Computed values

ordered Ge0.5Si0.5P (Cm), free-standing 2D crystal, layer number N = 1 | PBE+D3(BJ) | E_vac − E_CBM: 4.10 eV
Ga2NP (Pmn21) | GGA-PBEsol | unit-cell edge length a: 3.483 angstrom | b lattice parameter: 6.156 angstrom | lattice parameter c: 5.699 angstrom | mass density: 5.013 g/cc | avg. NN distance rNN: 2.054 angstrom | minimum distance between any two atoms: 1.959 angstrom